| formula | symmetry | case | theory | mean NN distance [Å] | vertical distance between the film's topmost and bottommost nuclei [Å] | shortest nearest-neighbor distance [Å] |
|---|---|---|---|---|---|---|
| CuCsO (100) | Cmcm, orthorhombic | 11.8 Å thick layer | DFT (PBEsol) | 2.195 | 8.995 | 1.831 |
| orthorhombic CoMnSi (010) | - | 7.2 Å thick layer | DFT (PBEsol) | 2.311 | 5.701 | 2.214 |